According to DFT-LDA, TaNbC2 (space group C2/m, #12) (on the lattice of TaNbN2) has a density of electronic states g(E) within roughly 0.2 eV on either side of the Fermi level of 0.327 states/eV per atom.
According to SevenNet-l3i5 (machine-learned potential), MnP2FeO6 (space group R3, #146) has a lowest zone-center optical phonon frequency (negative if imaginary) of -89.43 cm⁻¹.
At the GGA-PBE level, NaAgS (space group Pnma, #62) (at 8 GPa) shows a V/N of 17.3 Å^3/atom.
According to Stillinger-Weber (force field), Cd2ZnSSe2 (space group Cm, #8) (-1% biaxial strain in the (100) plane) has a V/N of 24.6 Å^3/atom.
At the GGA-PBEsol level, In2AlAs2Sb (space group Imm2) (-3% uniaxial strain along [001], other dimensions held) shows an average nearest-neighbor distance of 2.575 Å, a min. Sb–1NN distance of 2.624 Å and a longest Sb bond length in the first coordination shell of 2.748 Å.
According to SevenNet-l3i5 (machine-learned potential), HfGeZr2Se8 (space group P-42m) has an incompressibility of 80 GPa.
According to CHGNet 0.3.0+D3(BJ) (machine-learned potential), CdMg2ZnTe4 (space group P-42m, #111) (+2% uniaxial strain along [100], other dimensions held) has a ΔE vs. the undeformed cell of 1.852 meV atom⁻¹ and a uniaxial stress (+ tensile, − compressive) of 0.918 GPa.
At the HSE06@PBE level, Al2B2N3P (space group Pmm2, #25) shows a calculated electronic band gap of 1.86 eV.